DFT results

A C atom (in C3H8ClOSi; bonded to 2 H and 2 C) of the adsorbed product of the step O-Si(nPr)Cl2* + H2O → O-Si(nPr)Cl(OH)* + HCl (earlier: Si(nPr)Cl3 binds at O-H and loses Cl as HCl) on amorphous SiO2 with a surface OH density of 4.1 nm⁻² (adsorption density 0.69 nm⁻²) was studied in r2SCAN ΔSCF on r2SCAN+rVV10 geometries (remark: its lab check passed, but had no case like this; one small patch, and a learned potential made the glass; the surface is metastable, as it has a lower form; the product may have lower forms), where its core-level C 1s binding energy (from the vacuum level of the adsorbate-free surface, calibrated to one measured line) equals 290.34 eV.